DFT results

compound	system	method	remark	result
InGaZnO4 in the amorphous phase	O atom (bonded to 3 In and 1 Ga at 1.99 to 2.19 Å), no defects, quench #6	r2SCAN	such values missed their lab check; a learned potential made the glass	oxygen-17 quadrupolar coupling C_Q -2.51 MHz; EFG asymmetry parameter η 0.76
amorphous In-Zn oxide (In:Zn = 5:1)	O atom (bonded to 2 In and 1 Zn; 3.96 Å from the defect) at interstitial H (charge +1; as a hydroxyl; nearest metals In at 2.5 Å, In at 2.6 Å, In at 2.7 Å, In at 2.9 Å and In at 3.0 Å)	LAK on r2SCAN geometries	such values missed their lab check; a learned potential made the glass; the sign means little, as η is near 1	oxygen-17 quadrupolar coupling C_Q -3.77 MHz
amorphous In-Ga mixed oxide with a molar In-to-Ga ratio of 3:1	O atom (bonded to 4 In at 2.09 to 2.32 Å), no defects, quench #4	r2SCAN	such values missed their lab check; a learned potential made the glass	oxygen-17 quadrupolar coupling C_Q 3.40 MHz; EFG asymmetry parameter η 0.36
amorphous In-Zn mixed oxide with a molar In-to-Zn ratio of 1:5	O atom (bonded to 2 In and 2 Zn; 2.72 Å from the defect) at an O vacancy holding one H (charge +1; as H on metal; the missing O was bonded to 3 In; nearest metals In at 2.1 Å, In at 2.2 Å, In at 2.9 Å, In at 3.5 Å and Zn at 3.6 Å)	r2SCAN	such values missed their lab check; a learned potential made the glass	oxygen-17 quadrupolar coupling C_Q -3.67 MHz; EFG asymmetry parameter η 0.45
amorphous In-Ga oxide (In:Ga = 1:1)	O atom (bonded to 1 In and 2 Ga; 3.05 Å from the defect) (the lower in coupling of 2 such) at an O vacancy (charge +2; the missing O was bonded to 1 In and 2 Ga; nearest metals In at 2.1 Å, Ga at 2.2 Å, Ga at 2.3 Å, Ga at 2.7 Å and Ga at 3.2 Å)	HSE06 on r2SCAN geometries	such values missed their lab check; a learned potential made the glass; includes a lasting rearrangement of the glass	oxygen-17 quadrupolar coupling C_Q 4.84 MHz
amorphous 1:3:2 indium-gallium-zinc oxide	O atom (bonded to 1 In and 2 Ga; 1.63 Å from the defect) at an O vacancy holding two H (charge +2; as one H on metal and a hydroxyl; the missing O was bonded to 2 In and 1 Ga; nearest metals Ga at 1.9 Å, In at 2.1 Å, In at 2.2 Å, Ga at 3.2 Å and Ga at 3.2 Å)	r2SCAN	such values missed their lab check; a learned potential made the glass	oxygen-17 quadrupolar coupling C_Q 3.90 MHz; EFG asymmetry parameter η 0.75
amorphous 5:1:3 indium-gallium-zinc oxide	O atom (bonded to 3 In; 2.99 Å from the defect) at an O vacancy holding one H (charge -1; as H on metal; the missing O was bonded to 1 Ga and 2 Zn; nearest metals Zn at 2.0 Å, Zn at 2.0 Å, Ga at 2.1 Å, In at 2.6 Å and Ga at 3.3 Å)	r2SCAN	such values missed their lab check; a learned potential made the glass; metals trap two of the electrons, and in HSE06 such forms are almost never as stable as charge +1	oxygen-17 quadrupolar coupling C_Q 5.53 MHz; EFG asymmetry parameter η 0.10
amorphous 3:1:1 indium-gallium-zinc oxide	O atom (bonded to 2 In, 1 Ga and 1 Zn; 3.43 Å from the defect) at an O vacancy (charge 0; the missing O was bonded to 2 In and 1 Zn; nearest metals In at 2.0 Å, Zn at 2.1 Å, In at 2.6 Å, In at 2.7 Å and Ga at 3.4 Å)	r2SCAN	such values missed their lab check; a learned potential made the glass; it may ionize in a larger cell	oxygen-17 quadrupolar coupling C_Q 2.73 MHz; EFG asymmetry parameter η 0.64
amorphous In-Zn mixed oxide with a molar In-to-Zn ratio of 1:1	O atom (bonded to 2 In and 2 Zn; 3.83 Å from the defect) at interstitial H (charge +1; as a hydroxyl; nearest metals In at 2.6 Å, Zn at 2.6 Å, In at 2.7 Å, In at 2.9 Å and In at 3.0 Å)	LAK on r2SCAN geometries	such values missed their lab check; a learned potential made the glass; includes a lasting rearrangement of the glass	oxygen-17 quadrupolar coupling C_Q -2.45 MHz
amorphous In-Ga-Zn oxide (In:Ga:Zn = 1:2:1)	O atom (bonded to 2 In, 1 Ga and 1 Zn; to 2 In and 1 Ga without the defect; 2.44 Å from the defect) at an O vacancy holding one H (charge -1; as H on metal; the missing O was bonded to 1 In and 2 Ga; nearest metals In at 1.6 Å, Ga at 1.7 Å, Ga at 2.0 Å, Zn at 3.4 Å and In at 3.8 Å)	r2SCAN	such values missed their lab check; a learned potential made the glass; metals trap two of the electrons, and in HSE06 such forms are almost never as stable as charge +1	oxygen-17 quadrupolar coupling C_Q 4.23 MHz; EFG asymmetry parameter η 0.77
amorphous In-Ga-Zn oxide (In:Ga:Zn = 2:1:1)	O atom (bonded to 2 In, 1 Ga and 1 Zn at 2.02 to 2.22 Å), defect-free, quenched sample 4	r2SCAN	such values missed their lab check; a learned potential made the glass	oxygen-17 quadrupolar coupling C_Q -1.19 MHz; EFG asymmetry parameter η 0.87
amorphous 1:1:4 indium-gallium-zinc oxide	O atom (bonded to 4 Zn at 1.93 to 2.13 Å), no defects, quench #2	HSE06 on r2SCAN geometries	such values missed their lab check; a learned potential made the glass	oxygen-17 quadrupolar coupling C_Q -2.21 MHz
amorphous 1:1:2 indium-gallium-zinc oxide	O atom (bonded to 2 Ga and 1 Zn; 3.13 Å from the defect) at an O vacancy (charge 0; the missing O was bonded to 2 Ga and 1 Zn; nearest metals Ga at 1.6 Å, Ga at 1.6 Å, Zn at 2.4 Å, Zn at 3.2 Å and Zn at 3.6 Å)	LAK on r2SCAN geometries	such values missed their lab check; a learned potential made the glass	oxygen-17 quadrupolar coupling C_Q 5.39 MHz
amorphous In-Ga-Zn oxide (In:Ga:Zn = 3:2:1)	O atom (bonded to 3 In and 1 Ga at 1.90 to 2.38 Å), defect-free, quenched sample 2	HSE06 on r2SCAN geometries	such values missed their lab check; a learned potential made the glass	oxygen-17 quadrupolar coupling C_Q -3.34 MHz
amorphous 1:3:6 indium-gallium-zinc oxide	O atom (bonded to 3 Ga; 3.74 Å from the defect) at an O vacancy holding one H (charge +1; as H on metal; the missing O was bonded to 1 Ga and 3 Zn; nearest metals Zn at 1.7 Å, Zn at 1.9 Å, Zn at 2.2 Å, Ga at 2.9 Å and Zn at 2.9 Å)	HSE06 on r2SCAN geometries	such values missed their lab check; a learned potential made the glass	oxygen-17 quadrupolar coupling C_Q 6.00 MHz
In2O3 in the amorphous phase	O atom (bonded to 4 In at 2.11 to 2.21 Å) (the higher in coupling of 2 such), no defects, quench #2	LAK on r2SCAN geometries	such values missed their lab check; a learned potential made the glass	oxygen-17 quadrupolar coupling C_Q 1.92 MHz